Calculated properties

We ran MS1 on In2Ga2P3Bi (space group Cmm2) and found that its volume is 25.8 Å3/atom.
We ran PET-OMat-S (machine-learned potential) on HfTa3Nb2C3 (space group P3m1) and found that its volume is 14.4 Å3/atom.
We ran DFT (PBEsol) on α-PbO2-type germanium(IV) oxide (-0.75% biaxial strain in the (001) plane) and found that its energy difference ΔE with respect to the unstrained lattice is 1.444 meV/atom and its mean in-plane stress (negative in compression) is -3.380 GPa.
We ran DFT (PBEsol) on V7Ir (space group I4/mmm) and found that its ΔE$_f$ is -0.28 eV atom⁻¹.
We ran HISS on SnMgPb$_2$S$_4$ (space group Pmm2, no. 25) (on the lattice of Pb2CdSnS4) and found that its calculated smallest direct gap is 0.332 eV.
When CdFr$_2$H$_4$ (space group I4/mmm, no. 139) (+3.6% shear strain between [001] and [110]) is calculated with DFT (PBEsol) (remark: doubtful: two programs disagree under PBEsol), the lowest zone-center optical phonon frequency (negative if imaginary) is -59.13 cm-1.
We ran rVV10 on ZrSn2S5Se (space group P3m1) and found that its ΔE$_f$ is -0.86 eV atom⁻¹.
When Sr$_3$PbS$_4$ (space group P4/mmm, no. 123) is calculated with SevenNet-l3i5 (machine-learned potential), the B$_0$ is 50 GPa.
When Li$_3$Te$_2$ (space group P$\bar{3}$m1, no. 164) is calculated with DFT-LDA, the lowest zone-center optical phonon frequency (negative if imaginary) is 12.64 cm-1.
We ran N12 on B4PAsSb2 (space group R3m) and found that its lowest zone-center optical phonon frequency (negative if imaginary) is 80.92 cm-1.
When B8 magnesium telluride (+0.5% biaxial strain in the (0001) plane) is calculated with DFT (PBEsol) (remark: without LO-TO splitting), the highest-frequency Γ mode without LO–TO splitting is 305 cm-1.
When MnRb$_2$I$_5$Br (space group I4mm, no. 107) is calculated with r2SCAN meta-GGA, the near-Fermi-level density of states (DOS, window half-width ≈ 0.2 eV) is 0.310 states/eV per atom, the spin polarization P close to the Fermi level is 35.24 % and the maximum local spin moment is 3.643 μ_B.
When ordered Sn$_{0.125}$Si$_{0.875}$ (space group I$\bar{4}$2m, no. 121) is calculated with DFT (PBEsol), the lowest zone-center optical phonon frequency (negative if imaginary) is 100.9 cm-1, the mean κ$_{lat}$ (T = 300 K) is 33.72 W/m·K, the lattice thermal conductivity perpendicular to the c axis at 300 K is 35.75 W/m·K, the c-axis phonon thermal conductivity κ$_{ph}$ at T = 300 K is 29.66 W/m·K and the average κ$_L$ at 300 K (isotopically pure) is 36.26 W/m·K.
We ran r2SCAN meta-GGA on CaCdPH (space group R-3m) and found that its volume is 18.9 Å3/atom.
We ran r2SCAN meta-GGA on aluminium monoxycarbide (space group R$\bar{3}$m, no. 166) and found that its lowest zone-center optical phonon frequency (negative if imaginary) is 156.3 cm-1, its mean κ$_{lat}$ (T = 300 K) is 15.37 W/m·K, its lattice thermal conductivity perpendicular to the c axis at 300 K is 16.01 W/m·K and its average κ$_L$ at 300 K (isotopically pure) is 15.38 W/m·K.
We ran DFT (PBEsol) on BaMg2Ag4 (space group I4/mmm) and found that its volume is 21.6 Å3/atom.